r²SCAN on r²SCAN+rVV10 geometries gives reacted hexafluorobutadiene (split into 3 × F (on Al) and C4F3 (on Al and N)) on pristine AlN(10-10) (surface concentration Γ = 1.08 nm⁻²) (remark: other products may be lower) an adsorbate-induced vacuum level shift relative to the adsorbate-free surface of 1.89 eV.
CCSD(T)//ωB97X-D3(BJ) predicts that the gas-phase electron-impact dissociative ionization FeBr(CO)3 + e⁻ → CO⁺ + FeBr(CO)2 + 2e⁻ (remark: not checked against measurements; some of this molecule's thresholds have a large triples correction; a ground state's spin is unsure) has a thermochemical reaction threshold ΔE(0 K) of 15.03 eV.
DD-r²SCAN predicts that a complex of Al replacing Sc and a missing O atom (Al_Sc–v_O) in C-type scandium oxide (most stable configuration of each charge state) (remark: not checked against measurements) has a P_min (q = 0), lowest principal value of the elastic dipole tensor Pij (P > 0 for expansion) of -11.2 eV, a second-largest principal component of the elastic dipole tensor for charge state 0 (positive if the defect expands the lattice) of -8.4 eV and a largest principal value of the elastic dipole tensor in charge state 0 (positive for lattice expansion) of -8.0 eV.
RPBE//rev-vdW-DF2 predicts that the splitting of surface-bound Ta(CH3O)4(NH) into surface-bound Ta(CH3O)4 and NH on the nitrogen-terminated (10-11) face of the epsilon phase of TaN (remark: this method puts whole depositions too far uphill) has a ΔE of reaction with adsorbates at infinite separation of -1.17 eV.
r²SCAN predicts that a complex of Al replacing Y and an interstitial H atom (Al_Y–H_i) in cubic yttrium oxide (charge +1, on the Y site with 6 O at 2.25 to 2.33 Å, atom: O with 1 H at 0.99 Å, 3 Y at 2.34 to 2.46 Å, 1 Al at 2.79 Å and 1 O at 2.79 Å, 1.0 Å from the defect) has a net Bader charge on O in the ground state of -1.45 e and an O Bader charge variation ΔQ with respect to the perfect lattice of 0.02 e.
LAK on r²SCAN geometries predicts that a Zn atom (bonded to 5 O at 1.99 to 2.15 Å) in amorphous indium zinc oxide with an atomic In:Zn ratio of 1:2 (quenched structure 5, no defects) (remark: such values missed their lab check; a learned potential made the glass) has a ⁶⁷Zn quadrupolar coupling constant C_Q of -6.4 MHz.
HSE06 gives Hf_In point defect close to the interface of amorphous HfO2 on amorphous In3GaZn2O8 (3.1 Å into the amorphous In3GaZn2O8 from interface 1, at a site bonded to 5 O, Fermi level at the VBM of amorphous In3GaZn2O8, against hcp Hf and tetragonal In) (remark: one site in one model; a hybrid's energy for a metal is a doubtful reference; not checked against measurements) a ΔEf, charge state +1 of -7.48 eV.
G0W0@r²SCAN + r²SCAN relaxation energies gives Sn replacing As (Sn_As) in luzonite Ga0.75Al0.25As (P-43m) (atomically ordered alloy) (remark: not converged with the cell's size; not checked against measurements) a trap level Et − Ev (0/1-) of 0.43 eV.